Computed values

compound  case  method  remark  result
an adlayer of CO on Al/Ir-terminated IrAl(110)  1.02 nm² cell  RPBE//rev-vdW-DF2  not checked against measurements  E$_{ads}$ per adsorbate at 1.0 nm⁻² (average, negative = bound) -1.85 eV; E$_{ads}$ per adsorbate at 3.9 nm⁻² (average, negative = bound) -1.75 eV; E$_{ads}$ per adsorbate at 5.9 nm⁻² (average, negative = bound) -1.66 eV; E$_{ads}$ per adsorbate at 7.8 nm⁻² (average, negative = bound) -1.47 eV; E$_{ads}$ per adsorbate at 9.8 nm⁻² (average, negative = bound) -1.11 eV; E$_{ads}$ per adsorbate at 11.7 nm⁻² (average, negative = bound) -0.85 eV
adlayer of NO on Si-terminated IrSi(011) (axes b < a < c)  surface cell area 1.57 nm²  optB88-vdW//rev-vdW-DF2  not checked against measurements  E$_{ads}$ per adsorbate at 0.6 nm⁻² (average, negative = bound) -1.49 eV; E$_{ads}$ per adsorbate at 2.5 nm⁻² (average, negative = bound) -1.63 eV; E$_{ads}$ per adsorbate at 3.8 nm⁻² (average, negative = bound) -1.66 eV
adsorbed layer of CO on Si-terminated CoSi$_2$(111)  surface cell area 1.12 nm²  RPBE//rev-vdW-DF2  not checked against measurements  E$_{ads}$ per adsorbate at 12.6 nm⁻² (average, negative = bound) -0.14 eV
adlayer of PF$_3$ on Si-terminated PtSi(011) (axes b < a < c)  surface cell area 1.58 nm²  rev-vdW-DF2  not checked against measurements; lies above a mixture of thinner and denser layers in rev-vdW-DF2  E$_{ads}$ per adsorbate at 1.3 nm⁻² (average, negative = bound) -0.33 eV; E$_{ads}$ per adsorbate at 1.9 nm⁻² (average, negative = bound) -0.33 eV; E$_{ads}$ per adsorbate at 2.5 nm⁻² (average, negative = bound) -0.46 eV; E$_{ads}$ per adsorbate at 3.2 nm⁻² (average, negative = bound) -0.47 eV; E$_{ads}$ per adsorbate at 3.8 nm⁻² (average, negative = bound) -0.51 eV; E$_{ads}$ per adsorbate at 4.4 nm⁻² (average, negative = bound) -0.47 eV
CH$_3$* on Mo(111)  surface cell area 1.2 nm²  r2SCAN+rVV10//rev-vdW-DF2  -  E$_{ads}$ per adsorbate at 0.8 nm⁻² (average, negative = bound) -2.43 eV; E$_{ads}$ per adsorbate at 3.3 nm⁻² (average, negative = bound) -2.47 eV; E$_{ads}$ per adsorbate at 5.8 nm⁻² (average, negative = bound) -2.44 eV; E$_{ads}$ per adsorbate at 7.5 nm⁻² (average, negative = bound) -2.37 eV; E$_{ads}$ per adsorbate at 9.2 nm⁻² (average, negative = bound) -2.18 eV; E$_{ads}$ per adsorbate at 10.0 nm⁻² (average, negative = bound) -2.05 eV
adlayer of dmbd on Al-terminated RuAl(100)  1.61 nm² cell, dmbd: 2,3-dimethylbutadiene  rev-vdW-DF2  not checked against measurements; a forced packing, past saturation  E$_{ads}$ per adsorbate at 3.7 nm⁻² (average, negative = bound) -0.89 eV; E$_{ads}$ per adsorbate at 4.3 nm⁻² (average, negative = bound) -0.49 eV
CH$_3$-covered Mo/N-terminated β-Mo$_2$N(001) surface  surface cell area 1.08 nm²  r2SCAN+rVV10//rev-vdW-DF2  not checked against measurements  E$_{ads}$ per adsorbate at 9.3 nm⁻² (average, negative = bound) -2.07 eV; E$_{ads}$ per adsorbate at 11.1 nm⁻² (average, negative = bound) -1.72 eV
CH$_3$ adsorbed on N/Ti-terminated TiN(100)  surface cell area 1.07 nm²  rev-vdW-DF2  not checked against measurements  E$_{ads}$ per adsorbate at 9.3 nm⁻² (average, negative = bound) -1.44 eV; E$_{ads}$ per adsorbate at 10.2 nm⁻² (average, negative = bound) -1.28 eV
adsorbed layer of PF$_3$ on Si-terminated Mo$_5$Si$_3$(110)  surface cell area 1.01 nm²  optB88-vdW//rev-vdW-DF2  not checked against measurements  E$_{ads}$ per adsorbate at 1.0 nm⁻² (average, negative = bound) -1.23 eV; E$_{ads}$ per adsorbate at 2.0 nm⁻² (average, negative = bound) -1.24 eV; E$_{ads}$ per adsorbate at 3.0 nm⁻² (average, negative = bound) -1.24 eV; E$_{ads}$ per adsorbate at 4.0 nm⁻² (average, negative = bound) -0.98 eV
NH$_3$* on Ru(10$\bar{1}$5)  surface cell area 1.35 nm²  RPBE//rev-vdW-DF2  the program warned about an electronic state  E$_{ads}$ per adsorbate at 7.4 nm⁻² (average, negative = bound) -0.24 eV
NH$_3$ adsorbate layer on the Si termination of hexagonal MoSi$_2$(10$\bar{1}$1)  surface cell area 1.07 nm²  rev-vdW-DF2  not checked against measurements  E$_{ads}$ per adsorbate at 0.9 nm⁻² (average, negative = bound) -0.95 eV
an adlayer of AlCl on Al/Rh-terminated RhAl(110)  1.01 nm² cell  optB88-vdW//rev-vdW-DF2  not checked against measurements; the surface itself rearranges  E$_{ads}$ per adsorbate at 9.9 nm⁻² (average, negative = bound) -2.45 eV; E$_{ads}$ per adsorbate at 10.9 nm⁻² (average, negative = bound) -2.20 eV
NO(ads) on tetragonal WSi$_2$(112), Si termination  surface cell area 1.24 nm²  r2SCAN+rVV10//rev-vdW-DF2  not checked against measurements  E$_{ads}$ per adsorbate at 0.8 nm⁻² (average, negative = bound) -2.72 eV
an adlayer of NO on Hf/N-terminated HfN(100)  1.03 nm² cell  r2SCAN+rVV10//rev-vdW-DF2  not checked against measurements; may be too high, as it was run without spin  E$_{ads}$ per adsorbate at 1.0 nm⁻² (average, negative = bound) -3.33 eV; E$_{ads}$ per adsorbate at 1.9 nm⁻² (average, negative = bound) -3.32 eV; E$_{ads}$ per adsorbate at 2.9 nm⁻² (average, negative = bound) -3.31 eV; E$_{ads}$ per adsorbate at 3.9 nm⁻² (average, negative = bound) -3.20 eV; E$_{ads}$ per adsorbate at 4.9 nm⁻² (average, negative = bound) -2.99 eV
adlayer of C$_6$H$_6$ on Si-terminated TiSi$_2$(111) in the C54 phase  surface cell area 1.36 nm²  r2SCAN+rVV10//rev-vdW-DF2  not checked against measurements; the surface itself rearranges; a forced packing, past saturation  E$_{ads}$ per adsorbate at 4.4 nm⁻² (average, negative = bound) 1.13 eV
adlayer of 1,5-cyclooctadiene on the Pt(111) surface  1.29 nm² cell, cod: 1,5-cyclooctadiene  r2SCAN+rVV10//rev-vdW-DF2  not checked against measurements; a forced packing, past saturation  E$_{ads}$ per adsorbate at 3.9 nm⁻² (average, negative = bound) -1.56 eV; E$_{ads}$ per adsorbate at 4.7 nm⁻² (average, negative = bound) 0.00 eV
NH$_3$ adsorbate layer on the Si termination of HfSi(210) (axis convention b < c < a)  surface cell area 1.07 nm²  optB88-vdW//rev-vdW-DF2  not checked against measurements  E$_{ads}$ per adsorbate at 6.5 nm⁻² (average, negative = bound) -0.81 eV; E$_{ads}$ per adsorbate at 7.5 nm⁻² (average, negative = bound) -0.74 eV
NO adsorbed on Ni/Si-terminated NiSi(111)  surface cell area 1.16 nm²  optB88-vdW//rev-vdW-DF2  not checked against measurements; the surface itself rearranges; lies above a mixture of thinner and denser layers in rev-vdW-DF2  E$_{ads}$ per adsorbate at 6.0 nm⁻² (average, negative = bound) -2.39 eV
an adlayer of CO on Ru/Si-terminated CsCl-type RuSi(110)  0.97 nm² cell  r2SCAN+rVV10//rev-vdW-DF2  not checked against measurements  E$_{ads}$ per adsorbate at 12.3 nm⁻² (average, negative = bound) -1.12 eV
an adlayer of CH3 on Si-terminated NiSi2(111)  1.15 nm² cell  optB88-vdW//rev-vdW-DF2  not checked against measurements  E$_{ads}$ per adsorbate at 0.9 nm⁻² (average, negative = bound) -2.69 eV; E$_{ads}$ per adsorbate at 3.5 nm⁻² (average, negative = bound) -2.61 eV; E$_{ads}$ per adsorbate at 5.2 nm⁻² (average, negative = bound) -2.58 eV; E$_{ads}$ per adsorbate at 7.8 nm⁻² (average, negative = bound) -2.53 eV
CO adsorbed on Al/Ni-terminated NiAl(110)  surface cell area 0.94 nm²  r2SCAN+rVV10//rev-vdW-DF2  not checked against measurements; a forced packing, past saturation; lies above a mixture of thinner and denser layers in rev-vdW-DF2  E$_{ads}$ per adsorbate at 13.8 nm⁻² (average, negative = bound) -0.88 eV
NO/γ-TiAl(110) (Al-terminated)  surface cell area 1.37 nm²  RPBE//rev-vdW-DF2  not checked against measurements; at best metastable in rev-vdW-DF2  E$_{ads}$ per adsorbate at 4.4 nm⁻² (average, negative = bound) -2.55 eV; E$_{ads}$ per adsorbate at 9.5 nm⁻² (average, negative = bound) -2.11 eV
an adlayer of CH3 on Ni-terminated δ-Ni2Si(100) (axes b < a < c)  1.05 nm² cell  RPBE//rev-vdW-DF2  not checked against measurements; the surface itself rearranges  E$_{ads}$ per adsorbate at 11.5 nm⁻² (average, negative = bound) -0.79 eV
AlF* on Ir(211)  surface cell area 1.09 nm²  rev-vdW-DF2  not checked against measurements  E$_{ads}$ per adsorbate at 16.4 nm⁻² (average, negative = bound) -3.30 eV
C6H8 (1,3-cyclohexadiene) adlayer on Rh(211)  1.07 nm² cell, chd: 1,3-cyclohexadiene  RPBE//rev-vdW-DF2  not checked against measurements  E$_{ads}$ per adsorbate at 0.9 nm⁻² (average, negative = bound) -1.52 eV; E$_{ads}$ per adsorbate at 1.9 nm⁻² (average, negative = bound) -1.42 eV; E$_{ads}$ per adsorbate at 2.8 nm⁻² (average, negative = bound) -0.39 eV; E$_{ads}$ per adsorbate at 3.7 nm⁻² (average, negative = bound) 0.37 eV
CO* on Co(0001)  surface cell area 0.85 nm²  RPBE//rev-vdW-DF2  not checked against measurements  E$_{ads}$ per adsorbate at 1.2 nm⁻² (average, negative = bound) -1.23 eV; E$_{ads}$ per adsorbate at 4.7 nm⁻² (average, negative = bound) -1.22 eV; E$_{ads}$ per adsorbate at 7.1 nm⁻² (average, negative = bound) -1.20 eV; E$_{ads}$ per adsorbate at 9.4 nm⁻² (average, negative = bound) -1.18 eV; E$_{ads}$ per adsorbate at 10.6 nm⁻² (average, negative = bound) -1.03 eV; E$_{ads}$ per adsorbate at 11.8 nm⁻² (average, negative = bound) -0.94 eV
adsorbed layer of NO on Si-terminated TaSi$_2$(10$\bar{1}$2)  surface cell area 1.53 nm²  RPBE//rev-vdW-DF2  not checked against measurements; the surface itself rearranges; at best metastable in rev-vdW-DF2; a forced packing, past saturation  E$_{ads}$ per adsorbate at 10.5 nm⁻² (average, negative = bound) -1.10 eV
layer of adsorbed CO on N-terminated ε-TaN(10$\bar{1}$1)  surface cell area 1.12 nm²  RPBE//rev-vdW-DF2  not checked against measurements; at best metastable in rev-vdW-DF2; lies above a mixture of thinner and denser layers in rev-vdW-DF2  E$_{ads}$ per adsorbate at 11.6 nm⁻² (average, negative = bound) -0.48 eV; E$_{ads}$ per adsorbate at 12.5 nm⁻² (average, negative = bound) -0.34 eV
NH$_3$ adlayer on the Sc/Si-terminated ScSi(010) surface (c < a < b)  surface cell area 1.16 nm²  r2SCAN+rVV10//rev-vdW-DF2  not checked against measurements; at best metastable in rev-vdW-DF2; the program warned about an electronic state  E$_{ads}$ per adsorbate at 8.6 nm⁻² (average, negative = bound) -0.75 eV
PF$_3$ adsorbed on Al/Co-terminated CoAl(110)  surface cell area 0.91 nm²  rev-vdW-DF2  not checked against measurements; at best metastable in rev-vdW-DF2; a forced packing, past saturation  E$_{ads}$ per adsorbate at 7.7 nm⁻² (average, negative = bound) -0.35 eV
adsorbed layer of C$_6$H$_6$ on Si-terminated Mo$_3$Si(110)  surface cell area 1.35 nm²  r2SCAN+rVV10//rev-vdW-DF2  not checked against measurements  E$_{ads}$ per adsorbate at 0.7 nm⁻² (average, negative = bound) -0.58 eV; E$_{ads}$ per adsorbate at 1.5 nm⁻² (average, negative = bound) -0.58 eV; E$_{ads}$ per adsorbate at 2.2 nm⁻² (average, negative = bound) -0.59 eV; E$_{ads}$ per adsorbate at 3.0 nm⁻² (average, negative = bound) -0.59 eV
an adlayer of N(CH3)3 on W(110)  1.14 nm² cell  RPBE//rev-vdW-DF2  -  E$_{ads}$ per adsorbate at 0.9 nm⁻² (average, negative = bound) -0.17 eV; E$_{ads}$ per adsorbate at 1.8 nm⁻² (average, negative = bound) -0.08 eV; E$_{ads}$ per adsorbate at 2.6 nm⁻² (average, negative = bound) 0.17 eV; E$_{ads}$ per adsorbate at 3.5 nm⁻² (average, negative = bound) 0.43 eV